{"compound": "ordered Hf0.5Ti0.5NbO4", "space_group": "#35", "system": "uniaxially strained by -3% along [001]", "method": "MACE-MPA-0 (machine-learned potential)", "energy relative to the unstrained cell [meV/atom]": 7.076, "uniaxial stress, positive in tension [GPa]": -6.247}
{"compound": "wurtzite magnesium telluride", "system": "uniaxially strained by +2.4% along [0001]", "method": "PBE+D3", "energy relative to the unstrained cell [meV/atom]": 2.548, "uniaxial stress, positive in tension [GPa]": 1.058}
{"compound": "19H-SiC", "space_group": "P3m1", "system": "+0.75% biaxial strain in the (11-20) plane", "method": "GGA-PBEsol", "energy relative to the unstrained cell [meV/atom]": 1.939, "mean in-plane stress, positive in tension [GPa]": 4.038}
{"compound": "SiC3", "space_group": "P-4m2", "system": "+1.5% biaxial strain in the (001) plane", "method": "PET-MAD-S 1.6+D3(BJ) (machine-learned potential)", "energy relative to the unstrained cell [meV/atom]": 6.608, "mean in-plane stress, positive in tension [GPa]": 8.783}
{"compound": "ordered Mg0.5Zn0.5Bi2O6", "space_group": "#6", "system": "(001) biaxial strain, ε = -1.6%", "method": "PET-OMat-S+D3(BJ) (machine-learned potential)", "energy relative to the unstrained cell [meV/atom]": 4.190, "mean in-plane stress, positive in tension [GPa]": -3.212}
{"compound": "ordered Si1.5Ge1.5N4", "space_group": "#6", "system": "(001) biaxial strain, ε = -0.75%", "method": "GGA-PBEsol", "energy relative to the unstrained cell [meV/atom]": 1.608, "mean in-plane stress, positive in tension [GPa]": -3.058}
{"compound": "Ca1 Hf1 O8 Ta2", "space_group": "#3", "system": "uniaxially strained by -1.6% along [001]", "method": "GGA-PBE", "energy relative to the unstrained cell [meV/atom]": 1.989, "uniaxial stress, positive in tension [GPa]": -2.990}
{"compound": "Ag3 Cu3 Sn2", "space_group": "#25", "system": "(100) biaxial strain, ε = -1.5%", "method": "GGA-PBEsol", "remark": "doubtful", "energy relative to the unstrained cell [meV/atom]": 3.058}
{"compound": "In1 K1 Se2", "space_group": "#122", "system": "(001) biaxial strain, ε = +2%", "method": "PET-OMat-S (machine-learned potential)", "energy relative to the unstrained cell [meV/atom]": 2.797, "mean in-plane stress, positive in tension [GPa]": 0.669}
{"compound": "Ba2ZrSnO6", "space_group": "P4/mmm", "system": "+0.5% uniaxial strain along [100]", "method": "SevenNet-l3i5+D3(BJ) (machine-learned potential)", "energy relative to the unstrained cell [meV/atom]": 0.291, "uniaxial stress, positive in tension [GPa]": 1.245}
{"compound": "Co2NiAg", "space_group": "P3m1", "system": "+1% uniaxial strain along [0001], other dimensions held", "method": "PET-OMat-S (machine-learned potential)", "energy relative to the unstrained cell [meV/atom]": 0.983, "uniaxial stress, positive in tension [GPa]": 2.449}
{"compound": "BaTiO2S", "space_group": "Pm", "system": "-2.4% uniaxial strain along [010]", "method": "SevenNet-0 (machine-learned potential)", "energy relative to the unstrained cell [meV/atom]": 2.869, "uniaxial stress, positive in tension [GPa]": -2.107}
{"compound": "Nb1 Ru2 Ti1", "space_group": "#123", "system": "+2.4% shear deformation between [110] and [001]", "method": "PET-OMat-S (machine-learned potential)", "energy relative to the unstrained cell [meV/atom]": 2.283, "shear stress [GPa]": 1.997}
{"compound": "Ge1 Mo1 Si1", "space_group": "#107", "system": "+2.4% biaxial strain in (001), no Poisson relaxation", "method": "DFT-LDA", "energy relative to the unstrained cell [meV/atom]": 23.06, "mean in-plane stress, positive in tension [GPa]": 10.76}
{"compound": "Mg2Cu", "space_group": "P6222", "system": "-1% uniaxial strain along [1-100]", "method": "PET-MAD-S 1.6 (machine-learned potential)", "energy relative to the unstrained cell [meV/atom]": 0.494, "uniaxial stress, positive in tension [GPa]": -0.890}
{"compound": "Ruddlesden-Popper Ba2ZrO4", "space_group": "I4/mmm", "system": "+1.5% uniaxial strain along [110]", "method": "PET-OMAD-S+D3(BJ) (machine-learned potential)", "energy relative to the unstrained cell [meV/atom]": 1.849, "uniaxial stress, positive in tension [GPa]": 2.392}
{"compound": "FeNi4", "space_group": "C2/m", "system": "-0.8% uniaxial strain along [100]", "method": "CHGNet 0.3.0 (machine-learned potential)", "energy relative to the unstrained cell [meV/atom]": 0.366, "uniaxial stress, positive in tension [GPa]": -1.346}
{"compound": "Pb3 Se2 Sn2 Te3", "space_group": "#107", "system": "uniaxially strained by +1.5% along [110]", "method": "PET-MAD-S 1.6 (machine-learned potential)", "energy relative to the unstrained cell [meV/atom]": 2.114, "uniaxial stress, positive in tension [GPa]": 1.394}
{"compound": "ordered W0.5Mo0.5S2", "space_group": "#187", "system": "+2.25% biaxial strain in (0001), no Poisson relaxation", "method": "PET-OMat-S+D3(BJ) (machine-learned potential)", "energy relative to the unstrained cell [meV/atom]": 14.72, "mean in-plane stress, positive in tension [GPa]": 5.760}
{"compound": "ordered Mg0.5Zn0.5O", "space_group": "#26", "system": "uniaxially strained by -1% along [100]", "method": "GGA-PBEsol", "energy relative to the unstrained cell [meV/atom]": 0.462, "uniaxial stress, positive in tension [GPa]": -1.237}
{"compound": "cubic STO", "system": "uniaxially strained by -3% along [111]", "method": "DFT-LDA", "energy relative to the unstrained cell [meV/atom]": 10.29, "uniaxial stress, positive in tension [GPa]": -9.368}
{"compound": "ordered InSe0.5S0.5", "system": "atomically thin sheet, -1.2% equibiaxial in-plane strain", "method": "GGA-PBEsol", "energy relative to the unstrained cell [meV/atom]": 3.002, "mean in-plane stress, positive in tension [N/m]": -0.973}
{"compound": "ordered K0.5Rb0.5AlGeO4", "space_group": "#143", "system": "(0001) biaxial strain, ε = +3%", "method": "GGA-PBE", "energy relative to the unstrained cell [meV/atom]": 8.768, "mean in-plane stress, positive in tension [GPa]": 2.904}
{"compound": "W4Mo", "space_group": "Fmmm", "system": "-1% biaxial strain in the (100) plane", "method": "EAM (force field)", "energy relative to the unstrained cell [meV/atom]": 5.543, "mean in-plane stress, positive in tension [GPa]": -5.627}